{"compound": "Hf₂Ga on top of AlN (0001̄)", "method": "r²SCAN with HSE06 band edges", "remark": "this method failed its lab check", "n-type Schottky barrier height [eV]": 1.68, "p-type Schottky barrier height [eV]": 3.92}
{"compound": "ZrNi on top of SiGe (110)", "method": "r²SCAN with HSE06 band edges", "remark": "this method failed its lab check", "n-type Schottky barrier height [eV]": 0.51, "p-type Schottky barrier height [eV]": 0.52}
{"compound": "Fm-3m Rh(111) on Fd-3m YRh2(111)", "method": "r²SCAN+rVV10", "work per unit area to separate the interface into two free surfaces [J m⁻²]": 4.28, "minimum interfacial distance [Å]": 2.45, "ΔΦ (film relative to the substrate) [eV]": 1.61}
{"compound": "I41/amd ScVO4(100) on P-3m1 Pr2O3(0001)", "method": "r²SCAN+rVV10 with HSE06 band edges", "remark": "4f levels left out", "VBO (film relative to the substrate) [eV]": -1.20, "CBO (film relative to the substrate) [eV]": -2.25}